DFT results

ZrNbFe2 intermetallic (space group P4/mmm)
functional: PET-OMat-S (machine-learned potential)
G_Hill: 53.10 GPa
VRH-averaged elastic modulus E: 143.5 GPa
elastic stiffness constant C11: 257.7 GPa
elastic stiffness constant C12: 105.5 GPa
elastic stiffness constant C13: 118.6 GPa
elastic stiffness constant C33: 250.5 GPa

Ca3Fe2PbO9 (space group P-3m1)
functional: DFT (LDA)
calculated VBM–CBM gap: 0.00 eV

ordered Cd0.75Hg0.25S0.5Te0.5 (space group R3m)
functional: DFT-PBEsol
remark: doubtful
average lattice thermal conductivity at 300 K: 1.230 W/(m·K)
c-axis κ_lat at 300 K: 0.596 W/(m·K)
mean κ_lat of the monoisotopic crystal at T = 300 K: 1.242 W/(m·K)

FeIr2Rh intermetallic (space group I-4m2), 4 GPa
functional: vdW-DF2
magnetic moment per atom: 0.86 μ_B/atom

HgHfBr6 (space group R-3)
functional: DFT (LDA)
calculated VBM–CBM gap: 1.41 eV

Li2ZnBrCl3 (space group Cm)
functional: PET-OMAD-S+D3(BJ) (machine-learned potential)
compression modulus: 20 GPa

ordered NiAl1.5In0.5 (space group Pn-3m)
functional: hybrid DFT (HSE06)
compression modulus: 112 GPa

Cu6SnWSe4S4 (space group Imm2)
functional: DFT-PBEsol
remark: without LO-TO splitting
highest optical phonon frequency at Γ: 424 cm^-1

ScGaCO (space group R-3m), in the ScAlCO lattice
functional: hybrid DFT (HSE06)
calculated VBM–CBM gap: 1.44 eV

ordered HgBeS0.5Se1.5 (space group P3m1)
functional: DFT-PBEsol
remark: doubtful: the gap is so narrow that the bands may be crossed or inverted
calculated minimum direct band gap: 0.067 eV

ZnGe2 (space group Fm-3m)
functional: PET-OMat-S (machine-learned potential)
remark: without LO-TO splitting
highest optical phonon frequency at Γ: 153 cm^-1

MgPo (space group F-43m)
functional: DFT (r2SCAN)
static dielectric constant κ: 8.4